[PBEsol] Co3 cluster adsorbed on monolayer WS₂, putative global minimum, unreacted with the surface (remark: the same calculation in r2SCAN+rVV10 missed its lab check; rests on an intact structure that is metastable against reacting with the surface): average adatom–adatom binding energy per atom of the cluster, isolated-adatom reference (positive = attractive) = 0.55 eV, ΔE for detaching one adatom to infinite separation on the surface = 1.03 eV, excess energy per atom relative to the bulk metal = 2.11 eV, average binding energy per atom of the supported cluster, free-atom reference (positive = bound) = 3.71 eV
[rev-vdW-DF2//r2SCAN+rVV10] HBr on pristine cubic (bixbyite) Y₂O₃(111), coverage 0.52 per nm², reacted: split into Br (on Y) and H (on O), 1 Br-H bond opened (remark: not checked against measurements; other products may be lower): energy change on reactive adsorption of the gas-phase molecule (negative if exothermic) = -3.31 eV
[r2SCAN+rVV10//rev-vdW-DF2] nitrogen adatom on the (110) face of CoSi₂ with both cobalt and silicon in the terminating layer (remark: the same calculation in rev-vdW-DF2 missed its lab check): formation energy w.r.t. NH₃(g) + H₂(g) = 0.48 eV
[r2SCAN] amorphous InGaZnO₄ cooled from the melt at 270 K/ps, O atom (bonded to 1 In, 1 Ga and 1 Zn; 3.40 Å from the defect) at an O vacancy (charge 0; the missing O was bonded to 2 Ga and 1 Zn; nearest metals Zn at 1.6 Å, Ga at 1.8 Å, Ga at 1.8 Å, Zn at 3.2 Å and In at 3.4 Å) (remark: such values missed their lab check; a learned potential made the glass): ¹⁷O quadrupole coupling C_Q (eQV_zz/h) = -5.15 MHz, η_Q = 0.88
[r2SCAN ΔSCF on r2SCAN+rVV10 geometries] clean m-HfO₂(1̄11), C atom (bonded to 3 H and C) of intact adsorbed EtOH, adsorption density 0.76 nm⁻² (remark: its lab check passed, but had no case like this): C 1s binding energy (referenced to the vacuum level of the adsorbate-free surface, calibrated to one measured line) = 290.46 eV
[r2SCAN] amorphous indium gallium zinc oxide with an atomic ratio of In:Ga:Zn = 10:1:1, O atom (bonded to 4 In at 2.07 to 2.33 Å) (the higher in coupling of 2 such), pristine structure from quench run 3 (remark: such values missed their lab check; a learned potential made the glass): ¹⁷O quadrupole coupling C_Q (eQV_zz/h) = -2.61 MHz, η_Q = 0.81
[transition-state theory on optB88-vdW//r2SCAN+rVV10] bare Ru(0001), reaction Ru(tmm)(CO)3 → Ru(tmm)(CO)3* (between the inhibitors; Ru(tmm)(CO)3 = tricarbonyl(trimethylenemethane)ruthenium) at a full inhibitor layer of isopropanol (bound by iPrOH → C3H7O* + ½ H2; 3.8 per nm²), 1.57 nm² cell, gas at 10 Pa (remark: not checked against measurements; from a constrained structure, not a true saddle; other bonds change too; the top may be a constrained point on the way into the layer; with estimated vibrations): log₁₀ of the net reaction rate per surface site (s⁻¹) at 150 °C, side reactions ignored = -11.1, log₁₀ of the net reaction rate per surface site (s⁻¹) at 250 °C, side reactions ignored = -9.2, log₁₀ of the net reaction rate per surface site (s⁻¹) at 350 °C, side reactions ignored = -7.8
[HSE06 (partly with r2SCAN force constants) + T-matrix and Boltzmann transport] MgO (magnesia) (space group Fm3̄m), Bi_Mg center, charge +1, defect conc. 1E20 cm-3, w/o free-carrier scattering (remark: the same calculation in r2SCAN missed its lab check on dopants that give free carriers; the defect's scattering is probably a little low): mean phonon-defect scattering rate τ⁻¹ at 2 THz from the force-constant perturbation V_K alone = 0.19 ns⁻¹, mean phonon-defect scattering rate τ⁻¹ at 3 THz from the force-constant perturbation V_K alone = 1.4 ns⁻¹, mean phonon-defect scattering rate τ⁻¹ at 4 THz from the force-constant perturbation V_K alone = 6.7 ns⁻¹, mean phonon-defect scattering rate τ⁻¹ at 6 THz from the force-constant perturbation V_K alone = 81 ns⁻¹, mean phonon-defect scattering rate τ⁻¹ at 8 THz from the force-constant perturbation V_K alone = 170 ns⁻¹, mean phonon-defect scattering rate τ⁻¹ at 12 THz from the force-constant perturbation V_K alone = 220 ns⁻¹
[r2SCAN on r2SCAN+rVV10 geometries] clean TiN(100) surface, intact adsorbed PhSH, adsorption density 0.86 nm⁻²: work function after adsorption = 2.47 eV
[r2SCAN] GaN (gallium(III) nitride) (space group P6₃mc), B4 structure, biaxial tension with ε_xx = ε_yy and σ_zz = 0, z ⊥ (112̄0): average in-plane true stress at 12% biaxial strain = 33.0 GPa
[r2SCAN] vacancy-compensated Ca-doped wurtzite Al₀.₇₅Sc₀.₂₅N (Ca on 6.25% of cation sites, vacancies on 2.08% of N sites), stress-free, Al₃₃Sc₁₂Ca₃N₄₇ SQS supercell, one configuration: static relative permittivity ε_r normal to c at constant strain = 9.71, static dielectric constant along c at fixed strain = 14.75
[harmonic transition-state theory on RPBE//rev-vdW-DF2] the reaction BH3* → BH2* + H* on Mo(110) precovered with 6.2 Br per nm², 1.12 nm² cell: log10 of the rate constant of the forward reaction in s⁻¹ at 200 °C = 12.1, log10 of the rate constant of the forward reaction in s⁻¹ at 300 °C = 12.3, log10 of the rate constant of the forward reaction in s⁻¹ at 400 °C = 12.4, log10 of the reverse rate coefficient in s⁻¹ per surface site at 300 °C, for unit coverages of the reacting species = 9.2